First-principles data

Task: estimate the rev-vdW-DF2 result for CuTi2H2 in I4/mmm.
Answer: net moment 0.00 μB/atom

Q: What does r²SCAN+rVV10 give for UBr3Cl in Imm2 (remark: the magnetic order is undecided)?
A: The net moment is 0.40 μB/atom.

Task: estimate the r²SCAN+rVV10 result for PbBa2 in Fm-3m.
Answer: energy of formation -0.67 eV/atom
Experimentally, PbBa2 (Pnma) has a formation enthalpy of -201 kJ/mol.

Q: What does r²SCAN give for Cu5Cs10O8 in I4/m (remark: the magnetic order is undecided)?
A: The net moment is 0.04 μB/atom.

Q: What does HSE06 give for rubidium telluride in P6222?
A: The calculated least direct gap is 1.66 eV.

Q: What does r²SCAN+rVV10 give for the (100) surface of Bi2OCl2F2 in C2/m?
A: The ionization energy is 7.61 eV.

Task: estimate the r²SCAN+U result for FePdO2 in R-3m.
Answer: energy of formation -1.17 eV/atom

Q: What does r²SCAN give for PaLaBa2O6 in Fm-3m?
A: The energy of formation is -3.49 eV/atom.